First-principles data

According to HSE06, AlZrSc5Sn [Amm2] has a density of electronic states g(E) within roughly 0.2 eV on either side of the Fermi level of 1.016 states/eV per atom. At the PBEsol level, CrB-type manganese monoboride (+1.6% biaxial strain in the (010) plane, other dimensions held) shows a density of electronic states g(E) within roughly 0.2 eV on either side of the Fermi level of 0.562 states/eV per atom, a mean Fermi speed of 2.721 10⁵ m/s, a spin polarization near the Fermi level of 10.99 %, a maximum atom-resolved spin moment of 1.680 μ_B, an E(ε) − E(0) of 7.903 meV per atom and an average of the two in-plane principal stresses (tension taken as positive) of 9.678 GPa. At the r²SCAN+SOC level, LaNiAs2 [P4/nmm] (+2% biaxial strain in the (001) plane, other dimensions held) shows a density of electronic states g(E) within roughly 0.2 eV on either side of the Fermi level of 0.711 states/eV per atom. According to HSE06, HfTaAl [P6_3/mmc] has a density of electronic states g(E) within roughly 0.2 eV on either side of the Fermi level of 0.228 states/eV per atom. At the HSE06 level, CrCo4Ga3 [P4/mmm] (at 12 GPa) shows a density of electronic states g(E) within roughly 0.2 eV on either side of the Fermi level of 0.332 states/eV per atom, a spin polarization near the Fermi level of 16.85 % and a maximum atom-resolved spin moment of 1.787 μ_B. At the SCAN+rVV10 level, Zr2AuAl [I4/mmm] shows a density of electronic states g(E) within roughly 0.2 eV on either side of the Fermi level of 0.879 states/eV per atom and a mean Fermi speed of 4.176 10⁵ m/s. According to r²SCAN, Y2FeC2 [C2/m] (spins alternating (100) planes) has a density of electronic states g(E) within roughly 0.2 eV on either side of the Fermi level of 0.409 states/eV per atom and a maximum atom-resolved spin moment of 1.791 μ_B. According to WC, BaCrS2 [P4/nmm] (-1.5% biaxial strain in the (001) plane) has a density of electronic states g(E) within roughly 0.2 eV on either side of the Fermi level of 0.133 states/eV per atom, a spin polarization near the Fermi level of 58.32 % and a maximum atom-resolved spin moment of 3.576 μ_B. At the PBEsol level, Mg3Al [I4/mmm] shows a density of electronic states g(E) within roughly 0.2 eV on either side of the Fermi level of 0.414 states/eV per atom and a mean Fermi speed of 10.22 10⁵ m/s. At the AM05 level, Y3Zn2Ga [P-3m1] shows a density of electronic states g(E) within roughly 0.2 eV on either side of the Fermi level of 0.896 states/eV per atom. According to r²SCAN, W2Ru [Cmcm] has a density of electronic states g(E) within roughly 0.2 eV on either side of the Fermi level of 0.776 states/eV per atom. At the HSE06 level, HfFe4Cu [F-43m] shows a density of electronic states g(E) within roughly 0.2 eV on either side of the Fermi level of 0.401 states/eV per atom, a spin polarization near the Fermi level of -2.23 %, a Hill-averaged shear modulus GH of 68.50 GPa, a VRH-averaged elastic modulus E of 173.7 GPa, an elastic constant C11 of 197.6 GPa and an elastic constant C12 of 88.54 GPa. At the TASK level, CoPdAs [F-43m] shows a density of electronic states g(E) within roughly 0.2 eV on either side of the Fermi level of 0.788 states/eV per atom and a mean Fermi speed of 3.352 10⁵ m/s. According to PBEsol, CrRu2Ir6 [C2/m] (+0.8% biaxial strain in the (001) plane) has a density of electronic states g(E) within roughly 0.2 eV on either side of the Fermi level of 0.911 states/eV per atom, an E(ε) − E(0) of 4.011 meV per atom and an average of the two in-plane principal stresses (tension taken as positive) of 5.703 GPa. According to optB88-vdW, Sc3Se2S [Immm] has a density of electronic states g(E) within roughly 0.2 eV on either side of the Fermi level of 0.536 states/eV per atom. According to TM, Fe5Ir [Amm2] (remark: doubtful) has a density of electronic states g(E) within roughly 0.2 eV on either side of the Fermi level of 0.957 states/eV per atom, a spin polarization near the Fermi level of -11.86 % and a maximum atom-resolved spin moment of 1.798 μ_B. According to MS-B86bl, HgSnS [Cmcm] (at 2 GPa) has a density of electronic states g(E) within roughly 0.2 eV on either side of the Fermi level of 0.113 states/eV per atom. According to v2-sregTM, Co3AlCu3 [Imm2] has a density of electronic states g(E) within roughly 0.2 eV on either side of the Fermi level of 0.744 states/eV per atom, a spin polarization near the Fermi level of -53.97 % and a maximum atom-resolved spin moment of 1.696 μ_B. At the HSE12s level, RhAgNiAl5 [P3m1] (at 6 GPa) shows a density of electronic states g(E) within roughly 0.2 eV on either side of the Fermi level of 0.183 states/eV per atom. According to HSE06, Fe7Ni2 [P-3m1] (+3.6% biaxial strain in the (0001) plane) has a density of electronic states g(E) within roughly 0.2 eV on either side of the Fermi level of 0.266 states/eV per atom, a spin polarization near the Fermi level of -17.31 % and a maximum atom-resolved spin moment of 3.232 μ_B. At the r²SCAN level, CoNiCu [P3m1] shows a density of electronic states g(E) within roughly 0.2 eV on either side of the Fermi level of 0.928 states/eV per atom, a mean Fermi speed of 3.430 10⁵ m/s, a spin polarization near the Fermi level of -69.58 % and a maximum atom-resolved spin moment of 1.892 μ_B. At the r²SCAN level, Zr4ZnC2Bi [P-6m2] shows a density of electronic states g(E) within roughly 0.2 eV on either side of the Fermi level of 0.528 states/eV per atom. At the PBEsol level, MnFe2Co2 [Fmm2] shows a density of electronic states g(E) within roughly 0.2 eV on either side of the Fermi level of 1.252 states/eV per atom, a spin polarization near the Fermi level of -4.36 % and a maximum atom-resolved spin moment of 2.575 μ_B. According to vdW-DF3-opt2, In3Al2N3As2 [Cm] has a density of electronic states g(E) within roughly 0.2 eV on either side of the Fermi level of 0.066 states/eV per atom. At the vdW-DF-cx level, Sc3Ag2Hg [P4/mmm] shows a density of electronic states g(E) within roughly 0.2 eV on either side of the Fermi level of 0.866 states/eV per atom. According to r²SCAN, CePt2Zn3 [P6/mmm] (-3% biaxial strain in the (0001) plane, other dimensions held) has a density of electronic states g(E) within roughly 0.2 eV on either side of the Fermi level of 1.063 states/eV per atom, a spin polarization near the Fermi level of 52.55 % and a maximum atom-resolved spin moment of 0.506 μ_B. At the r²SCAN level, Co2Cu3Pt3 [Pm] (on the lattice of Co2Cu3Ni3) shows a density of electronic states g(E) within roughly 0.2 eV on either side of the Fermi level of 0.637 states/eV per atom, a spin polarization near the Fermi level of -52.64 % and a maximum atom-resolved spin moment of 1.954 μ_B. At the PBEsol level, Eu2AuGe [Fm-3m] (+1.5% shear strain between [001] and [110]) shows a density of electronic states g(E) within roughly 0.2 eV on either side of the Fermi level of 3.244 states/eV per atom, a mean Fermi speed of 0.794 10⁵ m/s, a spin polarization near the Fermi level of 87.73 %, a maximum atom-resolved spin moment of 6.472 μ_B, an E(ε) − E(0) of 0.555 meV per atom and a stress in shear of 0.504 GPa. According to PBEsol+SOC, 4H-elemental silver [P6_3/mmc] (+2% uniaxial strain along [11-20]) has a density of electronic states g(E) within roughly 0.2 eV on either side of the Fermi level of 0.280 states/eV per atom and a mean Fermi speed of 13.46 10⁵ m/s. According to PBEsol, Ba2CaNAs [P4/mmm] (on the lattice of Sr2CaNAs) has a density of electronic states g(E) within roughly 0.2 eV on either side of the Fermi level of 0.266 states/eV per atom. At the r²SCAN level, Hf2Rh3 [Immm] (on the lattice of V2Rh3) shows a density of electronic states g(E) within roughly 0.2 eV on either side of the Fermi level of 0.529 states/eV per atom. At the HSE06 level, MoAu5 [P-62m] (+1% biaxial strain in the (0001) plane) (remark: doubtful: the run may have ended in a false, metastable or unconverged electronic or spin state) shows a density of electronic states g(E) within roughly 0.2 eV on either side of the Fermi level of 0.415 states/eV per atom, a spin polarization near the Fermi level of 14.16 %, a maximum atom-resolved spin moment of 1.405 μ_B, an E(ε) − E(0) of 3.185 meV per atom and an average of the two in-plane principal stresses (tension taken as positive) of 2.251 GPa.